a missing aluminum atom near the interface of Al0.25Ga0.75N coherently grown on GaN(0001) (4.2 Å into the Al0.25Ga0.75N from interface 1, the Ga face, (0001), of GaN against Al0.25Ga0.75N, at a site bonded to 4 N) was studied in HISS (remark: one site in one model; a metastable level in HSE06; the defect moves or rebonds away from this site; a broken-symmetry spin state; the same calculation in HSE06 missed its lab check), where its defect transition level (+2/+1) above EV of GaN equals 0.45 eV.

Rh incorporated on the Ge sublattice in cristobalite-like GeSe2 in I-42d was studied in r²SCAN+rVV10 (remark: this charge state isn't settled), where its dNN(Rh–Se) at q = -1 equals 2.35 angstrom and its Δr(Rh) from the lattice site, q = -1 equals 0.41 angstrom.

In-P scission by HOAc (aqueous, InP modeled as the cluster In(OH)2(H2O)-PH2) (3 further explicit waters, etchant at 1 mol/L, a path on which the metal first binds the new group) was studied in LC-ωPBE-D3(BJ)/SMD//B3LYP-D4 (remark: this method missed its lab check; includes the metal's uptake of water; the metal may hold too few waters), where its ΔG_TS4 relative to the sum of the isolated reactants (In-O scission, T = 25 °C) equals -4.2 kJ/mol, its Int4 free energy relative to the separate reactants at 25 °C (bond whole, new non-water group on the metal) equals -11.8 kJ/mol, its Gibbs free energy of the fifth transition state (In–P bond cleavage) relative to the separated reactants at 25 °C equals -3.5 kJ/mol and its ΔGPC relative to isolated reactants (T = 25 °C) equals -16.5 kJ/mol.

Within ωB97M-V/SMD//B3LYP-D4, the first activated complex formed as HF breaks the Si–N bond of Si(NH2)2(OH)–NHSiH3 (a cluster mimicking silicon nitride) in aqueous medium (6 further explicit waters, etchant at 1 mol/L, associative path; at this point: Si-O forms) is found to have a Si(central)–N(leaving) Wiberg index of 0.75, an IAO charge on the central Si atom of 1.78 e, an IAO charge on the leaving N of -1.20 e and a Wiberg index of the developing Si···O bond of 0.19.

Within RPBE, a hydrogen adatom on silver (100) (remark: the same calculation in r2SCAN+rVV10 missed its lab check on barriers) is found to have a hopping barrier along the easiest diffusion direction of 0.012 eV.

interstitial Au in amorphous WSi2 (relaxed from the largest voids, mean over sites) was studied in PBEsol on r²SCAN geometries (remark: not checked against measurements; a learned potential made the glass), where its heat of solution relative to bulk Au equals 0.26 eV.

Within r²SCAN+rVV10, a surface O atom (bonded to H and Ga, and to Ga of the adsorbate; 0.3 Å below the adsorbate-free surface's top heavy atom) beside the adsorbed product of the step O-GaMe2* + N2O → O-GaMe(OMe)* + N2 (earlier: GaMe3 binds at O-H and loses Me as CH4) on hydroxylated β-Ga2O3(010), with 5.8 terminal OH and 5.8 bridging OH per nm² (coverage 0.73 per nm²) (remark: the product may have lower forms) is found to have an O-H bond distance of 0.97 angstrom, an O-Ga bond distance of 1.97 angstrom and a distance from surface O to the bonded Ga atom of the adsorbate of 1.96 angstrom.

amorphous indium gallium zinc oxide (In:Ga:Zn = 2:3:1 in atomic ratio) with interstitial hydrogen (Fermi level at the conduction band minimum, against ½H2) was studied in DD-PBE0 (remark: a learned potential made the glass; the activation energy is too high, to judge by measurements), where its sample-to-sample σ of the lowest-site formation energy plus long-range migration barrier, q = +1 equals 0.12 eV.

the reactant complex of the gas-phase abstraction Pt(CH3)3Cp + Cl → Pt(CH2)(CH3)2Cp + HCl (doublet) was studied in ωB97X-D3(BJ), where its length of the C–H bond that is cleaved in the reaction equals 1.10 angstrom, its Mayer bond index of the C-H bond that the reaction cleaves equals 0.95, its r_Cl–H (bond formed during the reaction) equals 2.90 angstrom and its Mayer bond order of the new Cl–H bond made by the reaction equals 0.00.

A free-standing 0.63 nm diameter [001] nanowire of Pt2Si in I4/mmm (12 atoms per repeat, as Pt8Si4) was studied in r²SCAN (remark: this method missed its lab check on elements' work functions), where its work function equals 5.03 eV.

The recoil ejection of Hf from the surface of clean amorphous HfO2 after addition of HCl at 2.5 nm⁻² (kick along the outward normal to the Hf atom, which has 5 Hf-O and 2 Hf-Cl bonds to the surface and lies 1.56 Å below the highest atom, 1.19 nm² cell at 0 K) was studied in r²SCAN molecular dynamics (remark: not checked against measurements; may be off, as the trajectory didn't conserve energy well; it passes close to another atom; a learned potential made the glass), where its threshold recoil energy for ejection of Hf as HfClO(OH) equals 18.6 eV.

Within B3LYP-D4/C-PCM with 12 explicit outer waters, Bi(C6H5O2)(H2O)7²⁺ (aq) (dodecahedral, singlet, ligand bound by 1 phenolic O, protonated at phenolic O; ligand, in any protonation state: catecholate) is found to have a ⟨r(Bi–O_phenolic)⟩ of 2.305 angstrom, a mean bond length ⟨Bi–Ow⟩ of 2.579 angstrom, a number of H-bonds donated to outer-shell waters of 12 and a number of hydrogen bonds accepted from outer-sphere water molecules of 5.

Within RPBE//rev-vdW-DF2, atomic H adsorbed on Al-terminated γ-TiAl(110) precovered with 15.3 Al per nm² (1.37 nm² cell) (remark: the same calculation in rev-vdW-DF2 missed its lab check on clean surfaces) is found to have a H2(g)-referenced formation energy of -0.31 eV and an adsorption energy relative to that on the clean surface (positive = destabilized) of 0.10 eV.

Within GGA-PBEsol, migration of sulfur in the plane of the coincidence interface between Rh(111) and the Ti-terminated (111) face of TiN (matched at 16:13 surface cells, rotated by 13.9°, TiN strained by -0.4% and -0.4%) (remark: the same calculation in r2SCAN missed its lab check; an idealized interface) is found to have a migration energy of the S interstitial or interstitialcy along [-101] of 2.05 eV and a migration energy of the S interstitial or interstitialcy along [1-21] of 2.05 eV.

Interstitial Ru in ordered Mg0.5Zn0.5O in Pmc2_1 (an ordered alloy) was studied in DD-RSH-CAM, where its dNN(Ru–O) at q = +5 equals 1.85 angstrom, its dNN(Ru–O) at q = +4 equals 1.88 angstrom, its dNN(Ru–O) at q = +3 equals 2.01 angstrom, its dNN(Ru–O) at q = +2 equals 2.14 angstrom, its dNN(Ru–O) at q = +1 equals 1.91 angstrom and its dNN(Ru–O) at q = 0 equals 1.90 angstrom.

Within optB86b-vdW on r²SCAN geometries, Mg diffusion by exchange with a vacancy in IrAl in Pm-3m (on Ir's site, paired with a vacancy of Ir) (remark: not checked against measurements) is found to have a solute–vacancy binding energy (positive = attractive) of 0.10 eV.

B on Si's site next to Mg on Si's site in 4H-SiC in P63mc (4H polytype, charge -1, spin 1, on the quasi-cubic site of Si and the quasi-cubic site of Si, about C1 symmetry, nucleus: Mg with 4 C at 2.08 to 2.16 Å, part of the defect, 2.16 Å from the atom with the most spin) was studied in HSE (remark: the ground state is unsure), where its magnesium-25 quadrupole coupling constant eQV_zz/h equals -13.4 MHz, its ηQ equals 0.44, its ∫(ρ↑ − ρ↓) dV over the atom's Voronoi cell equals 0.114 electrons, its spin-up minus spin-down s occupation in the atom's PAW sphere equals -0.002 electrons, its p-projected spin magnetization within the atom's PAW sphere equals 0.035 electrons and its d-projected spin magnetization within the atom's PAW sphere equals 0.013 electrons.

a surface Mo vacancy on C11b MoSi2(103) with Mo/Si termination (ideal cut) was studied in RPBE (remark: not checked against measurements; uses lower magnetic states in which it wasn't relaxed; this ideal face wouldn't be stable in equilibrium; may not be converged with the cell's size), where its effective formation energy for the stoichiometric composition of the bulk at 300 °C, relative to that bulk equals -0.34 eV.

Within HSE, interstitial Zn in theta-Al2O3 in C2/m (in the lowest form on its migration path) (remark: a rival form or path lies close; not checked against measurements) is found to have an algebraically smallest eigenvalue of Pij, the elastic dipole tensor, in the 0 charge state (positive if the crystal expands) of 15.6 eV, an intermediate eigenvalue of the elastic dipole tensor in charge state 0 (positive for lattice expansion) of 21.4 eV and a P1 in the 0 charge state (elastic dipole principal values ordered P1 ≥ P2 ≥ P3, positive for dilatation of the crystal) of 27.7 eV.

BH3 adsorbed on Rh(100) was studied in r²SCAN+rVV10//rev-vdW-DF2 (remark: the same calculation in rev-vdW-DF2 missed its lab check on binding energies), where its free energy of adsorption with harmonic vibrational contributions at 200 °C and 10 Pa equals -2.23 eV, its free energy of adsorption with harmonic vibrational contributions at 300 °C and 10 Pa equals -1.99 eV and its free energy of adsorption with harmonic vibrational contributions at 400 °C and 10 Pa equals -1.76 eV.

Within RPBE//rev-vdW-DF2, CO* → C* + O* on I-precovered Mo(110) (6.2 I atoms/nm²) (1.12 nm² cell) (remark: the barrier may be too high, as the path starts above the reactants' lowest state) is found to have an energy barrier for the surface reaction from the adsorbed initial state of 1.56 eV, a reverse activation energy relative to the separately adsorbed products of 2.50 eV and a transition-state energy relative to that on the clean surface, both referenced to the gas phase of 0.87 eV.

the gas-phase ligand exchange Rh(EtCp)(cod) + AlCl3 → Rh(cod)Cl + Al(EtCp)Cl2 (cod: 1,5-cyclooctadiene) was studied in ωB97M-V//ωB97X-D3(BJ) (remark: not checked against measurements), where its ΔHTS (298 K, singlet, step 1 of 2, vs. separated reactants) equals -9.7 kJ/mol.

a single Sb impurity in organosilicate low-k glass (SiCOH) with one methyl group for each three Si (mean over cells' lowest sites) was studied in r²SCAN (remark: not checked against measurements; the glass is a bond-switching model), where its (2+/+) double donor level above the valence band equals 0.56 eV, its (+/0) donor level above the valence band equals 2.42 eV and its (0/−) acceptor level above the valence band equals 4.87 eV.

Within harmonic transition-state theory on rev-vdW-DF2, the reaction Al(N(CH3)2)2(EtCp)* → Al(N(CH3)2)2* + (EtCp)* on Al/Co-terminated CoAl(110) (remark: this method missed its lab check on barriers; an adsorbate's ring lies on the surface, and has nearly left its metal) is found to have a log10(k1/s⁻¹), forward step, T = 200 °C of 9.2, a log10(k1/s⁻¹), forward step, T = 300 °C of 10.0 and a log10(k1/s⁻¹), forward step, T = 400 °C of 10.6.